Calculated properties

* a-SiO₂ (4.1 OH/nm²), reaction O-H* + MoO2Cl2 → O-MoO2Cl* + HCl at a full inhibitor layer of (dimethylamino)dimethyl(octyl)silane (bound by SiMe2(nOct)(NMe2) + H* → SiC10H23* + C2H7N; 2.8 per nm²), less one molecule per cell,, cell footprint 1.45 nm², gas pressure set to 10 Pa: transition-state theory on rev-vdW-DF2//r2SCAN+rVV10 (remark: not checked against measurements; one patch of a glass that a learned potential made; the reference layer relaxed to a lower form; the slab has a lower form; with estimated vibrations) Arrhenius E_a of the reaction from the adsorbed state at 400 °C 0.92 eV, common logarithm of the forward reaction rate coefficient (per second, from the adsorbed state) at 400 °C 6.4, log10 of the reverse rate constant in s⁻¹ at 400 °C 12.3, log10 of the reactive uptake coefficient at 400 °C -8.3
* O-terminated TiN(111) with 1 ML O on the sites of the next N layer and H on 1/3 of the O atoms, reaction Ru(tmm)(CO)3 → Ru(tmm)(CO)2* + CO (Ru(tmm)(CO)3 = tricarbonyl(trimethylenemethane)ruthenium) at a full inhibitor layer of 3-hexyne (bound by hexyne + H* → C6H11*; 3.1 per nm²), less one molecule per cell,, cell footprint 1.62 nm², gas pressure set to 10 Pa: transition-state theory on r2SCAN+rVV10 (remark: not checked against measurements; a spectator ligand has slipped on or left its metal; from a constrained structure, not a true saddle; the true top may be higher; with estimated vibrations) Arrhenius E_a of the reaction from the adsorbed state at 250 °C 2.91 eV, lg(A/s⁻¹) for the forward reaction of the adsorbed reactant, T = 250 °C 13.3, common logarithm of the forward reaction rate coefficient (per second, from the adsorbed state) at 250 °C -14.7, log10 of the reactive uptake coefficient at 250 °C -29.1
* a-Al₂O₃ (7.2 OH/nm²), reaction C4H11O3Si* + H2 → Si(nBu)(OH)3 + H* at a full inhibitor layer of butyltrihydroxysilane (bound by Si(nBu)(OH)3 + OH* → SiC4H11O3* + H2O; 3.6 per nm²), cell footprint 1.11 nm², gas pressure set to 10 Pa: transition-state theory on r2SCAN+rVV10 (remark: this method missed its lab check on layers' densities and losses; one patch of a glass that a learned potential made; the slab has a lower form) Arrhenius E_a of the reaction from the adsorbed state at 250 °C 2.16 eV, lg(A/s⁻¹) for the forward reaction of the adsorbed reactant, T = 250 °C 8.9, common logarithm of the forward reaction rate coefficient (per second, from the adsorbed state) at 250 °C -12.0, log10 of the reverse rate constant in s⁻¹ at 250 °C 8.0, activation energy from the local Arrhenius slope for gaseous product desorption at 250 °C 1.15 eV, log10 of the frequency factor for desorption of the gaseous product in s⁻¹ at 250 °C 20.4
* wurtzite CoO(0001) with 5.7 bridging OH per nm² (a model of cobalt's native oxide), carrying the product of Ru(dmbd)(CO)3 → Ru(dmbd)(CO)2* + CO, reaction Ru(dmbd)(CO)2* + H2 → Ru(dmbd)(CO)2(H2) (which leaves the surface), cell footprint 1.40 nm², gas pressure set to 10 Pa: transition-state theory on optB88-vdW//r2SCAN+rVV10 (remark: not checked against measurements; this method nearly closes the oxide's gap) Arrhenius E_a of the reaction from the adsorbed state at 250 °C 1.07 eV, common logarithm of the forward reaction rate coefficient (per second, from the adsorbed state) at 250 °C 1.2, log10 of the reactive uptake coefficient at 250 °C -11.9
* a-HfO₂ (6.7 OH/nm²), reaction O-H* + HfCl4 → O-HfCl3* + HCl at a full inhibitor layer of butyl(dimethylamino)dimethylsilane (bound by SiMe2(nBu)(NMe2) + H* → SiC6H15* + C2H7N; 2.5 per nm²), less one molecule per cell,, cell footprint 1.19 nm², gas pressure set to 10 Pa: transition-state theory on HSE06-D3(BJ)//r2SCAN+rVV10 (remark: not checked against measurements; one patch of a glass that a learned potential made; with estimated vibrations) Arrhenius E_a of the reaction from the adsorbed state at 250 °C 1.07 eV, common logarithm of the forward reaction rate coefficient (per second, from the adsorbed state) at 250 °C 2.8, log10 of the reverse rate constant in s⁻¹ at 250 °C 10.6, log10 of the reactive uptake coefficient at 250 °C 0.0
* rutile SnO₂(110) bearing 4.7 on-top (terminal) OH and 4.7 bridging OH per square nanometre, reaction O-H* + RuO4 → O-RuO3(OH)*, cell footprint 1.29 nm², gas pressure set to 10 Pa: transition-state theory on r2SCAN+rVV10 (remark: this method missed its lab check on sticking probabilities; sensitive to the slab's thickness) Arrhenius E_a of the reaction from the adsorbed state at 250 °C 0.97 eV, lg(A/s⁻¹) for the forward reaction of the adsorbed reactant, T = 250 °C 11.0, common logarithm of the forward reaction rate coefficient (per second, from the adsorbed state) at 250 °C 1.6, log10(forward TOF / s⁻¹) at 250 °C, without the back reaction -5.8
* Ru(0001), with a full layer of H in fcc hollows, reaction RuCp2 → C10H9Ru* + H* (by C-H scission; RuCp2 = bis(cyclopentadienyl)ruthenium), 1.01 nm² cell, gas at 10 Pa: transition-state theory on rev-vdW-DF2//r2SCAN+rVV10 (remark: this method missed its lab check on sticking probabilities; another reaction may be faster) Arrhenius E_a of the reaction from the adsorbed state at 250 °C 1.31 eV, common logarithm of the forward reaction rate coefficient (per second, from the adsorbed state) at 250 °C -0.3, log10 of the reverse rate constant in s⁻¹ at 250 °C 11.6, log10 of the reactive uptake coefficient at 250 °C -12.3
* bare W(110), reaction [C4H9S]* + TaCl5 → Cl* + [C4H9S]TaCl4 at a full inhibitor layer of butanethiol (bound by BuSH → C4H9S* + ½ H2; 6.1 per nm²), less one molecule per cell,, 1.48 nm² cell, gas at 10 Pa: transition-state theory on rev-vdW-DF2//r2SCAN+rVV10 (remark: not checked against measurements; from a constrained structure, not a true saddle; other bonds change too; the adsorbed precursor is ionized, so this holds only at about one per cell; the reference layer relaxed to a lower form; the top may be a constrained point on the way into the layer; with estimated vibrations) Arrhenius E_a of the reaction from the adsorbed state at 400 °C 1.25 eV, common logarithm of the forward reaction rate coefficient (per second, from the adsorbed state) at 400 °C 3.0
* clean molybdenum (110) surface, reaction MoCl5 → MoCl4* + Cl* at a full inhibitor layer of phenylphosphonic acid (bound by PhPO3H2 → PC6H6O3* + ½ H2; 2.0 per nm²), cell footprint 1.54 nm², gas pressure set to 10 Pa: transition-state theory on r2SCAN+rVV10 (remark: not checked against measurements; each molecule is taken to wait as the bound ion; from a constrained structure, not a true saddle; the adsorbed precursor is ionized, so this holds only at about one per cell; the inhibitors move aside, over an unknown barrier; with estimated vibrations) Arrhenius E_a of the reaction from the adsorbed state at 400 °C 1.33 eV, lg(A/s⁻¹) for the forward reaction of the adsorbed reactant, T = 400 °C 12.0, common logarithm of the forward reaction rate coefficient (per second, from the adsorbed state) at 400 °C 2.1
* bare Ge(100) in the p(2×2) buckled-dimer reconstruction, reaction Ge2H6 → GeH3* + GeH3*, cell footprint 1.28 nm², gas pressure set to 10 Pa: transition-state theory on r2SCAN+rVV10 (remark: this method missed its lab check on sticking probabilities; a lower path may exist; an approximate top, which may be no true saddle) Arrhenius E_a of the reaction from the adsorbed state at 250 °C 0.56 eV, lg(A/s⁻¹) for the forward reaction of the adsorbed reactant, T = 250 °C 12.2, common logarithm of the forward reaction rate coefficient (per second, from the adsorbed state) at 250 °C 6.8, log10 of the reverse rate constant in s⁻¹ at 250 °C -7.1, log10 of the reactive uptake coefficient at 250 °C -4.1
* bare Co(0001), reaction Ru(EtCp)2 → C14H17Ru* + H* (by C-H scission; Ru(EtCp)2 = bis(ethylcyclopentadienyl)ruthenium) at a full inhibitor layer of butylphosphonic acid (bound by BuPO3H2 → PC4H10O3* + ½ H2; 5.4 per nm²), less one molecule per cell,, 1.47 nm² cell, gas at 10 Pa: transition-state theory on r2SCAN+rVV10 (remark: not checked against measurements; with estimated vibrations) Arrhenius E_a of the reaction from the adsorbed state at 250 °C 2.02 eV, lg(A/s⁻¹) for the forward reaction of the adsorbed reactant, T = 250 °C 13.1, common logarithm of the forward reaction rate coefficient (per second, from the adsorbed state) at 250 °C -6.4, log10 of the reverse rate constant in s⁻¹ at 250 °C 7.5, log10 of the reactive uptake coefficient at 250 °C -19.9
* hydroxyl-covered hexagonal La₂O₃(0001) (OH coverage 10.0 nm⁻²), reaction [C4H9S]* + MoO2Cl2 → Cl* + [C4H9S]MoO2Cl at a full inhibitor layer of butanethiol (bound by BuSH + OH* → C4H9S* + H2O; 5.8 per nm²), cell footprint 1.20 nm², gas pressure set to 10 Pa: transition-state theory on optB88-vdW//r2SCAN+rVV10 (remark: not checked against measurements; from a constrained structure, not a true saddle; the constraint may raise the top; the slab has a lower form; the surface has many forms, and lower ones may exist; with estimated vibrations) Arrhenius E_a of the reaction from the adsorbed state at 400 °C 1.50 eV, common logarithm of the forward reaction rate coefficient (per second, from the adsorbed state) at 400 °C 0.0, log10 of the reactive uptake coefficient at 400 °C -14.6
* clean iridium (111) surface, reaction [C4H9S]* + HfCl4 → Cl* + [C4H9S]HfCl3 at a full inhibitor layer of butanethiol (bound by BuSH → C4H9S* + ½ H2; 5.7 per nm²), cell footprint 1.59 nm², gas pressure set to 10 Pa: transition-state theory on r2SCAN+rVV10 (remark: not checked against measurements; from a constrained structure, not a true saddle; the top may be a constrained point on the way into the layer; with estimated vibrations) Arrhenius E_a of the reaction from the adsorbed state at 250 °C 2.69 eV, lg(A/s⁻¹) for the forward reaction of the adsorbed reactant, T = 250 °C 12.7, common logarithm of the forward reaction rate coefficient (per second, from the adsorbed state) at 250 °C -13.2, log10 of the reverse rate constant in s⁻¹ at 250 °C -5.2, log10 of the reactive uptake coefficient at 250 °C -27.9
* GaN(0001) fully covered by OH and H₂O in a 3:1 ratio, one per top Ga site, reaction O-H* + MoCl5 → O-MoCl4* + HCl, cell footprint 1.05 nm², gas pressure set to 10 Pa: transition-state theory on HSE06-D3(BJ)//r2SCAN+rVV10 (remark: r2SCAN+rVV10 missed its lab check on sticking probabilities; a higher saddle may lie on the way; a lower, reacted state exists; includes a surface proton's move; other bonds change too; the polar slab has an unscreened field; the slab has a lower form) Arrhenius E_a of the reaction from the adsorbed state at 250 °C 1.17 eV, common logarithm of the forward reaction rate coefficient (per second, from the adsorbed state) at 250 °C 1.2
* non-crystalline Si₃N₄ with 4.3 surface NH₂ and 4.3 surface NH per square nanometer, reaction [C8H17O3P]H* + Hf(NMe2)4 → [C8H17O3P]Hf(NMe2)3* + HNMe2 (Hf(NMe2)4 = tetrakis(dimethylamido)hafnium) at a full inhibitor layer of octylphosphonic acid (bound by OctPO3H2 + NH2* → PC8H18O3* + NH3; 4.3 per nm²), less one molecule per cell,, cell footprint 1.16 nm², gas pressure set to 10 Pa: transition-state theory on rev-vdW-DF2//r2SCAN+rVV10 (remark: not checked against measurements; from a constrained structure, not a true saddle; its edge-sharing tetrahedra may be unusually reactive; one patch of a glass that a learned potential made; the reference layer relaxed to a lower form; the slab has a lower form; with estimated vibrations) Arrhenius E_a of the reaction from the adsorbed state at 250 °C 1.32 eV, common logarithm of the forward reaction rate coefficient (per second, from the adsorbed state) at 250 °C -4.1, log10 of the reverse rate constant in s⁻¹ at 250 °C 5.2, log10 of the reactive uptake coefficient at 250 °C -18.5
* Si(100)-2×1 fully covered by H–Si–Si–OH dimers with the same orientation along the row, reaction O-H* + HfCl4 → O-HfCl3* + HCl at a full inhibitor layer of (dimethylamino)trimethylsilane (bound by SiMe3(NMe2) + H* → SiC3H9* + C2H7N; 3.4 per nm²), less one molecule per cell,, cell footprint 1.18 nm², gas pressure set to 10 Pa: transition-state theory on HSE06-D3(BJ)//r2SCAN+rVV10 (remark: not checked against measurements; from a constrained structure, not a true saddle; with estimated vibrations) Arrhenius E_a of the reaction from the adsorbed state at 250 °C 1.06 eV, common logarithm of the forward reaction rate coefficient (per second, from the adsorbed state) at 250 °C 2.9, log10 of the reactive uptake coefficient at 250 °C -4.4
* bare Cu(100), reaction Ru(tmm)(CO)3 → Ru(tmm)(CO)2* + CO* (Ru(tmm)(CO)3 = tricarbonyl(trimethylenemethane)ruthenium) at a full inhibitor layer of butanethiol (bound by BuSH → C4H9S* + ½ H2; 5.9 per nm²), less one molecule per cell,, 1.01 nm² cell, gas at 10 Pa: transition-state theory on r2SCAN+rVV10 (remark: not checked against measurements; the reference layer relaxed to a lower form; with estimated vibrations) Arrhenius E_a of the reaction from the adsorbed state at 250 °C 1.78 eV, lg(A/s⁻¹) for the forward reaction of the adsorbed reactant, T = 250 °C 12.8, common logarithm of the forward reaction rate coefficient (per second, from the adsorbed state) at 250 °C -4.3, log10(forward TOF / s⁻¹) at 250 °C, without the back reaction -14.6
* a-Ta₂O₅ (4.7 OH/nm²), reaction Ru(PhEt)(Et-chd) → RuC8H12* + C8H10* (and then C8H10 leaves to the gas; Ru(PhEt)(Et-chd) = (1-ethyl-1,4-cyclohexadiene)(ethylbenzene)ruthenium), cell footprint 1.27 nm², gas pressure set to 10 Pa: transition-state theory on rev-vdW-DF2//r2SCAN+rVV10 (remark: this method missed its lab check on sticking probabilities; a lower path may exist; crowded by its periodic images; one patch of a glass that a learned potential made; the saddle may be that of another motion; the slab has a lower form) Arrhenius E_a of the reaction from the adsorbed state at 250 °C 1.69 eV, common logarithm of the forward reaction rate coefficient (per second, from the adsorbed state) at 250 °C -2.7, log10 of the reverse rate constant in s⁻¹ at 250 °C 8.1, log10 of the reactive uptake coefficient at 250 °C -10.4
* bare (001) face of TiSi₂ in the C54 structure (Strukturbericht notation), reaction C2H3O2* + H2O → AcOH + OH* at a full inhibitor layer of acetic acid (bound by AcOH → C2H3O2* + H*; 3.2 per nm²), cell footprint 1.57 nm², gas pressure set to 10 Pa: transition-state theory on rev-vdW-DF2//r2SCAN+rVV10 (remark: r2SCAN+rVV10 missed its lab check on layers' densities and losses; includes a rearrangement of the surface; the slab has a lower form) Arrhenius E_a of the reaction from the adsorbed state at 250 °C 0.55 eV, common logarithm of the forward reaction rate coefficient (per second, from the adsorbed state) at 250 °C 7.2
* Si0.5Ge0.5(100)-(2×1), with one H on each dimer atom, reaction Ge-H* + SiH3Cl → Ge-Cl* + SiH4, 1.22 nm² cell, gas at 10 Pa: transition-state theory on ωB97M-V//r2SCAN+rVV10 (remark: r2SCAN+rVV10 missed its lab check on sticking probabilities; one random arrangement of the alloy) Arrhenius E_a of the reaction from the adsorbed state at 250 °C 1.70 eV, common logarithm of the forward reaction rate coefficient (per second, from the adsorbed state) at 250 °C -4.0, log10 of the reverse rate constant in s⁻¹ at 250 °C -2.5, log10 of the reactive uptake coefficient at 250 °C -16.9
* amorphous WO₃ with 4.1 OH/nm² (model of the native oxide on W), reaction C4H10O3P* + H2 → BuPO3H2 + H* at a full inhibitor layer of butylphosphonic acid (bound by BuPO3H2 + OH* → PC4H10O3* + H2O; 1.4 per nm²), cell footprint 1.46 nm², gas pressure set to 10 Pa: transition-state theory on r2SCAN+rVV10 (remark: this method missed its lab check on layers' densities and losses; a lower path may exist; one patch of a glass that a learned potential made) Arrhenius E_a of the reaction from the adsorbed state at 250 °C 2.18 eV, lg(A/s⁻¹) for the forward reaction of the adsorbed reactant, T = 250 °C 10.5, common logarithm of the forward reaction rate coefficient (per second, from the adsorbed state) at 250 °C -10.5, log10 of the reverse rate constant in s⁻¹ at 250 °C 5.9, log10 of the reactive uptake coefficient at 250 °C -23.8
* clean rhodium (111) surface, reaction Ru(tmm)(CO)3 → C7H5O3Ru* + H* (by C-H scission; Ru(tmm)(CO)3 = tricarbonyl(trimethylenemethane)ruthenium) at a full inhibitor layer of aniline (bound by aniline → C6H6N* + ½ H2; 3.0 per nm²), less one molecule per cell,, cell footprint 0.99 nm², gas pressure set to 10 Pa: transition-state theory on r2SCAN+rVV10 (remark: not checked against measurements; r2SCAN+rVV10's magnetism here may be an artefact; with estimated vibrations) Arrhenius E_a of the reaction from the adsorbed state at 250 °C 0.45 eV, lg(A/s⁻¹) for the forward reaction of the adsorbed reactant, T = 250 °C 11.3, common logarithm of the forward reaction rate coefficient (per second, from the adsorbed state) at 250 °C 7.0, log10 of the reverse rate constant in s⁻¹ at 250 °C 6.3, log10 of the reactive uptake coefficient at 250 °C -3.6
* bare TaN(100), cubic phase, distorted, reaction Mo(PhEt)2 → C16H19Mo* + H* (by C-H scission, on the surface's metal atoms; Mo(PhEt)2 = bis(ethylbenzene)molybdenum), cell footprint 1.54 nm², gas pressure set to 10 Pa: transition-state theory on rev-vdW-DF2//r2SCAN+rVV10 (remark: this method missed its lab check on sticking probabilities; a higher saddle may lie on the way; a structure isn't fully relaxed; its electronic state is in doubt; the adsorbed molecule has a nearly broken bond; the ideal slab's distortion is peculiar to this cell) Arrhenius E_a of the reaction from the adsorbed state at 250 °C 0.42 eV, common logarithm of the forward reaction rate coefficient (per second, from the adsorbed state) at 250 °C 9.9
* hydroxylated monoclinic ZrO₂ (1̄11) surface with a bridging OH density of 4.5 nm⁻², reaction O-H* + Zr(NMe2)4 → O-Zr(NMe2)3* + HNMe2 (Zr(NMe2)4 = tetrakis(dimethylamido)zirconium) at a full inhibitor layer of aniline (bound by aniline + OH* → C6H6N* + H2O; 2.3 per nm²), less one molecule per cell,, cell footprint 1.33 nm², gas pressure set to 10 Pa: transition-state theory on ωB97M-V//r2SCAN+rVV10 (remark: not checked against measurements; other bonds change too; with estimated vibrations) Arrhenius E_a of the reaction from the adsorbed state at 250 °C 0.08 eV, common logarithm of the forward reaction rate coefficient (per second, from the adsorbed state) at 250 °C 12.3, log10 of the reverse rate constant in s⁻¹ at 250 °C 11.4, log10 of the reactive uptake coefficient at 250 °C 0.0